Calculated properties

* SiC in P6₃mc, no. 186, carbon substituting for silicon at a (0001) quadruple Shockley-type stacking fault, (4,4) in Zhdanov notation,, 4H polytype, Zhdanov symbol read towards the Si-terminated face, charge state q = 0: r2SCAN (VASP) (remark: not checked against measurements) ΔE_seg = E(site nearest fault plane) − E(bulk cubic site) 0.037 eV, segregation energy at the most favorable site near the fault (relative to the bulk cubic site, negative if bound) -0.013 eV
* substitutional P at the Ta site 0.8 Å below the Si-terminated TaSi₂(101̄2) surface, off-site relaxation of P: rev-vdW-DF2 (remark: this method missed its lab check on pure metals; reference state: metastable, as a structure with a displaced host atom lies lower) segregation energy E_seg with respect to the same type of site at a depth of 4.2 Å (negative if this site is favoured) -2.01 eV
* Cu in Fm3̄m, no. 225, bismuth on the copper sublattice at the γ_us configuration for (111) slip by 1/6[112̄]: r²SCAN (remark: not checked against measurements) E_seg at the site nearest the fault plane, negative for binding -0.226 eV, Δγ per 1% of sites (dilute random solution estimate) -12.5 mJ/m²
* Ru in place of one Co atom 0.1 Å below the Co/Si-terminated CoSi(100) surface: BEEF-vdW on rescaled rev-vdW-DF2 geometries (remark: the same calculation in rev-vdW-DF2 missed its lab check on pure metals) segregation energy E_seg with respect to the same type of site at a depth of 4.3 Å (negative if this site is favoured) -0.37 eV
* Mo in Im3̄m, no. 229, hydrogen interstitial at a coherent twin boundary (CTB) lying on (112): PBEsol on r2SCAN geometries (remark: not checked against measurements) minimum segregation energy over the fault sites (E_seg < 0 when bound) -0.580 eV
* AlN in P63mc, N vacancy at the inversion domain boundary of the type IDB* on (10-10), charge +1: HSE06 on r2SCAN geometries (remark: not checked against measurements) E_seg at the site nearest the fault plane, negative for binding -0.206 eV
* InSb in F-43m, Sn on Sb's site at the intrinsic stacking fault on (111), charge -1: r2SCAN (VASP) (remark: not checked against measurements; uncertain by about 0.005 eV from the potential step across the fault) dopant segregation energy at the site closest to the fault plane, taken from the side of the polar fault with the lower dopant energy, negative values meaning segregation is favored 0.019 eV, dopant segregation energy at the most favorable site near the fault, taken from the side of the polar fault with the lower dopant energy, negative values meaning segregation is favored 0.003 eV
* Ru in P6₃/mmc, no. 194, aluminum on a ruthenium site at a coherent twin boundary (CTB) on (101̄1): RPBE on r2SCAN geometries (remark: not checked against measurements) segregation energy at the smaller site in the fault plane (negative = bound) -0.385 eV
* GaP in F4̄3m, no. 216, arsenic on a phosphorus site at a coherent twin boundary (CTB) on (111), ortho-twin, in the 0 charge state: PBEsol on rescaled r2SCAN geometries (VASP) (remark: not checked against measurements) E_seg at the site nearest the fault plane, negative for binding -0.008 eV
* S in place of one Si atom in the top plane of the Si-terminated IrSi(011) surface, axes b < a < c: rev-vdW-DF2 (remark: this method missed its lab check on pure metals; reference state: a whole plane shifted sideways, so it may depend on the slab's size) segregation energy E_seg with respect to the same type of site at a depth of 4.5 Å (negative if this site is favoured) -1.53 eV
* InN in P63mc, Al on In's site at the inversion domain boundary of the type IDB* on (10-10), charge 0: HSE06 on r2SCAN geometries (remark: not checked against measurements) E_seg at the site nearest the fault plane, negative for binding -0.061 eV, ΔE_seg (most favorable site near the fault, negative = segregation favored) -0.109 eV
* GaAs in F4̄3m, no. 216, antimony on a gallium site at a coherent twin boundary (CTB) on (111), ortho-twin, in the 0 charge state: r2SCAN (VASP) (remark: not checked against measurements) E_seg at the site nearest the fault plane, negative for binding -0.082 eV, ΔE_seg (most favorable site near the fault, negative = segregation favored) -0.190 eV, change in the fault energy per 1% of sites (of the Ga sites, estimated for a dilute random solution) -2.4 mJ/m²
* Ag in Fm3̄m, no. 225, cadmium on the silver sublattice at the γ_us configuration for (111) slip by 1/6[112̄]: PBEsol on r2SCAN geometries (remark: not checked against measurements) E_seg at the site nearest the fault plane, negative for binding -0.027 eV
* WSi₂ in I4/mmm, no. 139, N replacing Si at a stacking fault with (110) fault plane, rigid-body shift (1/4)[11̄1]: PBEsol on r2SCAN geometries (remark: not checked against measurements; a lower structure may be missing) E_seg at the site nearest the fault plane, negative for binding -0.705 eV
* AlSb in F4̄3m, no. 216, substitutional Ca on the Al site at the (111) intrinsic stacking fault, q = -1: HSE06 on r2SCAN geometries (VASP) (remark: not checked against measurements; uncertain by about 0.005 eV from the potential step across the fault) dopant segregation energy at the site closest to the fault plane, taken from the side of the polar fault with the lower dopant energy, negative values meaning segregation is favored -0.118 eV
* Ir in Fm3̄m, no. 225, substitutional Sb on the Ir site at the (111) intrinsic stacking fault: RPBE on r2SCAN geometries (remark: not checked against measurements) E_seg at the site nearest the fault plane, negative for binding -0.248 eV
* ZnO in P6₃mc, no. 186, Be_Zn at the (0001) I2 stacking fault, q = 0: r²SCAN (remark: not checked against measurements) E_seg at the site nearest the fault plane, negative for binding 0.025 eV, ΔE_seg (most favorable site near the fault, negative = segregation favored) 0.000 eV, Δγ per 1% of sites (dilute random solution estimate) -1.4 mJ/m²
* Os in P6₃/mmc, no. 194, S_Os at the (0001) I2 stacking fault: r²SCAN (remark: not checked against measurements; the reference site may not be converged; a lower structure may be missing) E_seg at the site nearest the fault plane, negative for binding -0.615 eV
* AlRh in Pm3̄m, no. 221, tantalum on a rhodium site at an antiphase domain boundary lying on (110), displacement vector 1/2[11̄1], after lateral displacement from the ideal structure: RPBE on r2SCAN geometries (remark: not checked against measurements; the guest's magnetic state differs between sites) E_seg at the site nearest the fault plane, negative for binding -0.925 eV
* ZnTe in F-43m, Cd on Zn's site at the coherent twin boundary on (111), a rotation twin, charge 0: PBEsol on r2SCAN geometries (remark: not checked against measurements) E_seg at the site nearest the fault plane, negative for binding -0.013 eV
* AlIr in Pm3̄m, no. 221, niobium on an aluminum site at an antiphase domain boundary lying on (110), displacement vector 1/2[11̄1], after lateral displacement from the ideal structure: RPBE on r2SCAN geometries (remark: not checked against measurements; the reference site may not be converged) E_seg at the site nearest the fault plane, negative for binding -1.040 eV
* TiN in Fm3̄m, no. 225, silicon on the titanium sublattice at the γ_us configuration for (110) slip by 1/2[11̄0]: r²SCAN (remark: not checked against measurements; the reference site may not be converged) E_seg at the site nearest the fault plane, negative for binding -0.366 eV
* AlRu in Pm3̄m, no. 221, germanium on an aluminum site at an antiphase domain boundary lying on (112), displacement vector 1/2[111̄], after lateral displacement from the ideal structure: r²SCAN (remark: not checked against measurements) E_seg at the site nearest the fault plane, negative for binding 0.161 eV
* InP in F4̄3m, no. 216, scandium on an indium site at an antiphase domain boundary lying on (110), after shear displacement parallel to the boundary plane, starting from the ideal structure, defect charge q = 0: HSE06 on r2SCAN geometries (remark: not checked against measurements) E_seg at the site nearest the fault plane, negative for binding 0.768 eV, ΔE_seg (most favorable site near the fault, negative = segregation favored) -0.056 eV
* InAs in F4̄3m, no. 216, substitutional Se on the As site at the (111) intrinsic stacking fault, q = +1: HSE06 on r2SCAN geometries (VASP) (remark: not checked against measurements; uncertain by about 0.005 eV from the potential step across the fault) dopant segregation energy at the site closest to the fault plane, taken from the side of the polar fault with the lower dopant energy, negative values meaning segregation is favored 0.001 eV, dopant segregation energy at the most favorable site near the fault, taken from the side of the polar fault with the lower dopant energy, negative values meaning segregation is favored -0.009 eV
* GaN in P63mc, In on Ga's site at the I2 stacking fault on (0001), charge 0: HSE06 on r2SCAN geometries (remark: not checked against measurements) E_seg at the site nearest the fault plane, negative for binding -0.001 eV, ΔE_seg (most favorable site near the fault, negative = segregation favored) -0.005 eV
* BN in F4̄3m, no. 216, substitutional Bi on the N site at the (111) intrinsic stacking fault, q = 0: r²SCAN (remark: not checked against measurements) E_seg at the site nearest the fault plane, negative for binding -0.536 eV, Δγ per 1% of sites (dilute random solution estimate) -9.1 mJ/m²
* Pt in place of one Ni atom in the top plane of the Ni-terminated δ-Ni2Si(100) surface, axes b < a < c: BEEF-vdW on rescaled rev-vdW-DF2 geometries (remark: the same calculation in rev-vdW-DF2 missed its lab check on pure metals; run without spin, though it may be magnetic) segregation energy E_seg with respect to the same type of site at a depth of 4.4 Å (negative if this site is favoured) -0.39 eV
* one Mg atom filling a monovacancy 2.2 Å beneath the Ti(0001) surface: BEEF-vdW on rescaled rev-vdW-DF2 geometries (remark: the same calculation in rev-vdW-DF2 missed its lab check on pure metals; magnetic, but relaxed without spin; reference state: magnetic, but relaxed without spin) segregation energy E_seg with respect to the same type of site at a depth of 4.5 Å (negative if this site is favoured) 0.27 eV
* Sc-terminated ScSi(010) slab with one Cu atom substituted for Sc in its uppermost atomic plane, axes c < a < b: BEEF-vdW on rescaled rev-vdW-DF2 geometries (remark: the same calculation in rev-vdW-DF2 missed its lab check on pure metals; reference state: run without spin, though it may be magnetic) segregation energy E_seg with respect to the same type of site at a depth of 4.8 Å (negative if this site is favoured) -0.84 eV
* Al in Fm3̄m, no. 225, gold on the aluminum sublattice at the γ_us configuration for (111) slip by 1/6[112̄]: PBEsol on r2SCAN geometries (remark: not checked against measurements) E_seg at the site nearest the fault plane, negative for binding -0.032 eV
* Ge in Fd3̄m, no. 227, interstitial Ag at the (111) extrinsic stacking fault, q = +1: PBEsol on rescaled r2SCAN geometries (VASP) (remark: not checked against measurements) minimum segregation energy over sites in or beside the fault (negative for attraction) -0.171 eV